## the reaction IrF6* + H* → IrF5* + HF* on Ir(211) precovered with 5.5 H per nm², 1.09 nm² cell
harmonic transition-state theory on rev-vdW-DF2 results
remark: this method missed its lab check on clean surfaces' barriers; only an estimate, as no saddle converged; may be too fast, as any rise to the separated fragments isn't counted
log10 of the forward rate constant in s⁻¹ (200 °C, per site at unit coverages): 5.3
log10 of the forward rate constant in s⁻¹ (300 °C, per site at unit coverages): 6.8
log10 of the forward rate constant in s⁻¹ (400 °C, per site at unit coverages): 7.8